At the DFT-r2SCAN level, LiYMgWN4 [Pc] shows a cell volume per atom of 14 Å^3/atom. According to DFT-r2SCAN, NiGeTe [Pca2_1, No. 29] has a B_0 of 98 GPa. According to DFT-HSE06, Ca2PbGeTe4 [Cmmm] has a theoretical E_gap of 1.2 eV. According to DFT-HSE06, Cu4MgNb2Te8 [C2, No. 5] has a theoretical minimum direct energy gap of 1.42 eV. According to DFT-r2SCAN, delta-AuSn [P6_3/mmc, No. 194] has a magnetic moment of 0.0 μB/atom. According to DFT-r2SCAN, Pb2ZrGeO6 [R3m, No. 160] has a r2SCAN-calculated ε_inf of 5.79. At the r²SCAN+rVV10 level, Sn5P12S5 [P2_1, No. 4] shows a magnetic moment of 0.0 μB/atom. According to DFT-r2SCAN, WRe2N [P-6m2, No. 187] (remark: with spin-orbit coupling) has a ΔE vs. competing phases of 72 meV atom⁻¹.